When Pd₄Pt₂Ge₃ (Amm2, No. 38) is calculated with PET-OMat-S (machine-learned potential), the E_f is -0.50 eV per atom.

We ran vdW-DF2 on Cs2Y2S3Te (P3m1) (remark: doubtful: it includes the strain energy of another functional's geometry) and found that its E_f is -1.92 eV per atom.